First-principles data

Hg₂K₂Br₅ (space group C2/m, monoclinic) / r2SCAN+rVV10 / principal component of the electric field gradient at the potassium site: 0.82 ×10²¹ V/m² / asymmetry parameter of the electric field gradient at K: 0.77 / absolute value of the nuclear quadrupole coupling constant of potassium: 1.19 MHz / highest NQR transition frequency for K: 0.653 MHz